Computed values

According to AM05, a (1 0 0)-oriented surface of BiBrSr$_{4}$Te$_{2}$ (space group #139) (slab thickness = 13.2 Å) (remark: doubtful: it includes the strain energy of another functional's geometry) has a surface energy of 0.33 J/m2.
At the PBEsol level, a (0 1 0)-oriented surface of Ti-Al compound TiAl$_{2}$ (space group #59) (slab thickness = 3.7 Å) shows a surface energy of 1.66 J/m2.
At the r2SCAN+rVV10 level, a (0 1 0)-oriented surface of PtAgO$_{2}$ (platinum silver oxide) (space group #12) (slab thickness = 7.7 Å) shows a surface energy of 2.09 J/m2.
According to r2SCAN+D3(BJ)-ATM, a (1 1 0)-oriented surface of Sr-Mg-Bi compound Sr$_{2}$MgBi$_{2}$ (space group #36) (slab thickness = 14.1 Å) has a surface energy of 0.87 J/m2.
According to sX-LDA, a (11-20)-oriented surface of LiN$_{3}$ (lithium azide) (space group #166) (slab thickness = 4.9 Å) (remark: doubtful: it includes the strain energy of another functional's geometry) has a surface energy of 0.25 J/m2.
According to r2SCAN+SOC, a (0001)-oriented surface of Ag-Cu compound Ag$_{8}$Cu (space group #148) (slab thickness = 6.9 Å) (remark: doubtful: it includes the strain energy of another functional's geometry) has a surface energy of 0.91 J/m2.
At the PET-OMat-S (machine-learned potential) level, a (1 0 0)-oriented surface of Cr-Ir-Rh compound CrIr$_{2}$Rh (space group #139) (slab thickness = 3.8 Å) shows a surface energy of 2.67 J/m2.
At the LDA level, a (1 0 0)-oriented surface of F$_{4}$KMoNaO$_{2}$ (space group #129) (slab thickness = 12.0 Å) (remark: doubtful: it includes the strain energy of another functional's geometry) shows a surface energy of 0.14 J/m2.
According to HSE06, a (1 0 0)-oriented surface of La-Sc-Ga compound LaSc$_{2}$Ga$_{2}$ (space group #139) (slab thickness = 6.6 Å) (remark: doubtful: it includes the strain energy of another functional's geometry) has a surface energy of 1.34 J/m2.
According to rMS-RPBEl, a (1 0 0)-oriented surface of Ta-Nb-Mo compound TaNb$_{2}$Mo$_{5}$ (space group #139) (slab thickness = 11.2 Å) (remark: doubtful: it includes the strain energy of another functional's geometry) has a surface energy of 2.82 J/m2.
At the PBEsol level, a (1 0 0)-oriented surface of Pd-Ag compound Pd$_{3}$Ag$_{4}$ (space group #71) (slab thickness = 7.0 Å) shows a surface energy of 1.51 J/m2.
At the LDA level, a (1 1 0)-oriented surface of Ti-V-Mo-Co compound TiVMoCo (space group #216) (slab thickness = 10.5 Å) (remark: doubtful: it includes the strain energy of another functional's geometry) shows a surface energy of 2.87 J/m2.
According to HSE12s, the (110) surface of MgSc4Al5 (space group P4/mmm) (4.5 Å film) (remark: doubtful: it includes the strain energy of another functional's geometry) has a surface energy of 1.11 J/m2.
According to MS1, a (1 1 0)-oriented surface of HfV$_{2}$WN$_{2}$ (hafnium vanadium tungsten nitride) (space group #99) (slab thickness = 8.7 Å) (remark: doubtful: it includes the strain energy of another functional's geometry) has a surface energy of 1.87 J/m2.
At the EAM (force field) level, a (1 1 0)-oriented surface of Co-Pt-Ni compound CoPt$_{2}$Ni$_{4}$ (space group #12) (slab thickness = 10.0 Å) shows a surface energy of 2.63 J/m2.
According to HSE06, a (1 1 0)-oriented surface of full-Heusler AuBiSr$_{2}$ (slab thickness = 5.6 Å) has a surface energy of 0.49 J/m2.
According to HSE06, a (1 1 0)-oriented surface of Mg-Ru-Ni-Al compound MgRuNiAl (space group #216) (slab thickness = 4.2 Å) (remark: doubtful: it includes the strain energy of another functional's geometry) has a surface energy of 1.83 J/m2.
At the HSE06 level, the (100) surface of NpCu2Ge2 (space group I4/mmm) (4.0 Å film) (remark: doubtful: it includes the strain energy of another functional's geometry) shows a surface energy of 1.20 J/m2.
At the r2SCAN+SOC level, a (1 1 0)-oriented surface of V-W-Rh compound V$_{2}$WRh (space group #123) (slab thickness = 8.6 Å) (remark: doubtful: it includes the strain energy of another functional's geometry) shows a surface energy of 2.68 J/m2.
At the r2SCAN level, a (10-10)-oriented surface of Mg-Rh-Cu-In compound Mg$_{3}$RhCu$_{2}$In$_{3}$ (space group #189) (slab thickness = 6.6 Å) shows a surface energy of 0.90 J/m2.
At the r2SCAN level, a (10-10)-oriented surface of Sc$_{3}$RhGa$_{3}$Si$_{2}$ (scandium rhodium gallium silicide) (space group #189) (slab thickness = 11.3 Å) shows a surface energy of 1.39 J/m2.
According to revTPSS, a (11-20)-oriented surface of Al$_{2}$WO$_{6}$ (aluminum tungsten oxide) (space group #162) (slab thickness = 9.5 Å) (remark: doubtful: it includes the strain energy of another functional's geometry) has a surface energy of 1.42 J/m2.
At the r2SCAN level, a (1 0 1)-oriented surface of LaCu$_{2}$P$_{2}$ (lanthanum copper phosphide) (space group #139) (slab thickness = 11.0 Å) shows a surface energy of 1.05 J/m2.
According to SevenNet-0 (machine-learned potential), a (1 0 0)-oriented surface of ordered Mg$_{0.5}$Zn$_{0.5}$O (space group #59) (slab thickness = 6.0 Å) has a surface energy of 1.65 J/m2.
According to BEEF-vdW, the (110) surface of Sc2IrCo (space group Fm-3m) (11.1 Å film) (remark: doubtful: it includes the strain energy of another functional's geometry) has a surface energy of 1.88 J/m2.
At the mBEEF level, a (1 1 0)-oriented surface of ScPt$_{2}$Si (scandium platinum silicide) (space group #63) (slab thickness = 10.3 Å) (remark: doubtful: it includes the strain energy of another functional's geometry) shows a surface energy of 1.98 J/m2.
At the PBEsol level, the (111) surface of Ti6CSb2 (space group Fm-3m) (14.3 Å film) shows a surface energy of 1.52 J/m2.
At the WC level, a (1 1 0)-oriented surface of Au-In-Bi compound AuIn$_{6}$Bi$_{2}$ (space group #10) (slab thickness = 7.6 Å) (remark: doubtful: it includes the strain energy of another functional's geometry) shows a surface energy of 0.38 J/m2.
At the optB88-vdW level, a (1 1 0)-oriented surface of BaGa$_{2}$Ge$_{2}$ (barium gallium germanide) (space group #63) (slab thickness = 12.2 Å) (remark: doubtful: it includes the strain energy of another functional's geometry) shows a surface energy of 0.81 J/m2.
At the PBEsol level, a (1 0 0)-oriented surface of Ti-Pd-Au compound TiPd$_{2}$Au$_{4}$ (space group #12) (slab thickness = 9.0 Å) shows a surface energy of 1.65 J/m2.
At the PET-MAD-S 1.6 (machine-learned potential) level, a (1 0 0)-oriented surface of Cu$_{8}$Se (copper selenide) (space group #139) (slab thickness = 3.9 Å) shows a surface energy of 1.65 J/m2.
According to r2SCAN, a (0 1 0)-oriented surface of RbBeCl$_{3}$ (rubidium beryllium chloride) (space group #36) (slab thickness = 6.9 Å) has a surface energy of 0.11 J/m2.